Simulation summary

Compound; Case; Functional; Remark; Harmonic wavenumber [1/cm]; ω_harm (D in place of H) [1/cm]
hydroxylated α-cristobalite SiO2(101) (single silanols, 4.9 OH/nm²); band of the O-H stretch of hydrogen-bonded OH bonded to Hf (one mode per cell) at the reacting site after the step O-Hf(C5H5)2Cl* + H2O → O-Hf(C5H5)2(OH)* + HCl (earlier: HfCp2Cl2 binds at O-H and loses Cl as HCl), A_cell = 1.6 nm²; r2SCAN+rVV10; "such values missed their lab check in r2SCAN+rVV10; the product may have lower forms"; 3705; 2697